Formula; Symmetry; System; Functional; Result
MgCd2Zn3O6 (magnesium cadmium zinc oxide); No. 6; neutral point defect V_Cd (site 2 of 2), 24-site supercell; r2SCAN meta-GGA; "total spin moment ms of the cell 2 Bohr magnetons; maximum local spin moment 0.542 Bohr magnetons"
Zr2N2Se; No. 194; point defect P_N, substitution level 1/16; GGA-PBEsol; energy of substitution 3.88 eV
Mg-Y-Ga compound MgY4Ga3; No. 123; point defect Cd_Mg, substitution level 1/4; GGA-PBEsol; energy of substitution -0.55 eV
Pb3O4; Pbam; Hf substituting for Pb (site 1 of 2), 1 in 12; r2SCAN meta-GGA; "a-axis lattice constant 6.958 Å; b lattice parameter 9.923 Å; lattice parameter c 3.420 Å; average bond length at the dopant site (6 nearest neighbors) 2.119 Å; relative change in volume per atom -1.043 %"